Simulation summary

Crystal; Symmetry; System; Method; Remark; Result
TiN(100) (clean surface); -; reaction SiH3(NSi2H6) → SiH3* + NSi2H6*, simulation cell cross-section 1.16 nm²; rev-vdW-DF2//r2SCAN+rVV10; "not checked against measurements; the product isn't quite the equation's"; reaction energy (from the separated reactants to the adsorbed products) -1.51 eV
clean Ir(111); -; "surface Ir atom (bonded to 9 Ir, and to Cl of the adsorbate; level with the adsorbate-free surface's top heavy atom; one of 6 alike) beside the adsorbed product of the step SiH2Cl* → SiH2* + Cl* (earlier: SiH2Cl2 dissociates at its bond to Cl), adsorbed at an areal density of 0.98/nm²"; r2SCAN+rVV10; "one H had left the Si atom beforehand, which the equation doesn't show; the product may have lower forms"; "shortest bond length Ir-Ir 2.64 Å; longest bond length Ir-Ir 2.77 Å; bond length Ir-Cl (to the adsorbate) 2.51 Å"
monoclinic HfO2; P21/c; La on Hf's site, charge +2, spin 3/2, about C1 symmetry, nucleus: O with 3 Hf at 2.13 to 2.28 Å and 1 O at 2.37 Å, with the most spin; r2SCAN on HSE06 geometries; "a lower, rearranged state exists; in a test radical the isotropic part was over 25% off the all-electron value"; "isotropic ¹⁷O hyperfine coupling a -27.3 MHz; axial ¹⁷O hyperfine coupling b (A∥ = a + 2b) -34.4 MHz"
intermediate in the aqueous oxidation of the Si-Si bond of SiH-Si at a corner of a ten-atom cage cut from silicon and capped with H, as on a (111) face (a cluster model of silicon) by HO2⁻; -; "3 further explicit waters, etchant at 1 mol/L, multistep oxidation; at this point: with the bond whole"; ωB97M-V/SMD//B3LYP-D4; -; "Si-Si Wiberg bond order (bond to the leaving group) 0.91; intrinsic atomic orbital charge on the central Si -0.01 e; intrinsic atomic orbital charge on the leaving Si 0.58 e"
t-phase Hf₀.₅Zr₀.₅O₂ (space group P42/nmc) with 6.25 cation% Sc and 6.25 cation% Ta; -; cell and ions relaxed to zero stress, single Hf₁₄Zr₁₄Sc₂Ta₂O₆₄ SQS cell; r2SCAN+rVV10; -; volume per cation site 33.17 Å³
clean W(100); -; one impact of a neutral 8 eV He atom, incident along the normal, on a line that passes 1.86 Å from W at the top and 1.99 Å from W at the top, slab at 0 K, at the moment of the greatest force on the projectile; DFT (r2SCAN); "not checked against measurements; one trajectory, not a mean"; potential energy (relative to the slab at rest and the projectile far away) 6.52 eV
α-cristobalite SiO2(101) with 4.9 single silanols per nm²; -; reaction W(CO)6 → W(CO)5* + CO (neutral ligand's displacement), 1.63 nm² cell; HSE06-D3(BJ)//r2SCAN+rVV10; not checked against measurements; "adsorption energy before reaction (negative if bound) -0.62 eV; reaction energy (from the separated reactants to the separated products) 0.51 eV; reaction energy (from the separated reactants to the adsorbed products, before desorption) 0.15 eV; desorption energy of the gaseous product 0.37 eV"
InCl₃(CO) → InCl₂(CO) + Cl (gas phase); -; -; PBE0-D3(BJ)//ωB97X-D3(BJ); not checked against measurements; bond dissociation energy at 0 K 3.75 eV
Pt; Fm-3m; adsorbed atomic S on the (111) surface, unreconstructed, with the B step (close-packed, with a triangular microfacet), on the vicinal (332) surface with terraces 12.8 Å wide, one S per 8.3 Å of step, with S at the step, bonded to 1 Pt of the step's edge; DFT (PBEsol); "not checked against measurements; on a coarse k-mesh; may be a saddle"; energy above its best site at the step 2.13 eV
a 6-atom Mo cluster on bare C54-TiSi2(001); -; unreacted with the surface; DFT (PBEsol); "the same calculation in r2SCAN+rVV10 missed its lab check; rests on an intact structure that is metastable against reacting with the surface; the thin slab distorts; the surface is metastable, as it has a lower form"; energy of the heaped or upright form less the flat-lying form -0.12 eV
Mg solute atom at the [1-10]-axis Σ3 symmetric tilt CSL boundary on the (112) plane of bcc Mo; -; areal solute density 1/0.73 nm⁻²; DFT (r2SCAN); not checked against measurements; free-surface segregation energy from a substitutional site in bulk Mo (negative if bound) (solute left where the cleavage finds it) -1.44 eV
AlAs; -; Siᵢ, net charge +2 e; hybrid DFT (HSE06); -; "distance from Si to Al (the 4 nearest Al) 2.65 Å; stretching force constant between Si and Al (the 4 nearest Al) 3.8 eV/Å²; distance from Si to As (the 6 nearest As) 2.83 Å; stretching force constant between Si and As (the 6 nearest As) 0.6 eV/Å²"